First-principles data

Within WC, M'-YTaO4 (Pc starting geometry) is found to have an energy relative to the P2/c structure of 0.00 meV/atom. ZnWO4 (C2/c) was studied in LDA (remark: doubtful: it includes the strain energy of another functional's geometry), where its energy relative to the P2/c structure equals 66.84 meV/atom. Within WC, M-YNbO4 (remark: doubtful: it includes the strain energy of another functional's geometry) is found to have an energy relative to the P2/c structure of -0.28 meV/atom.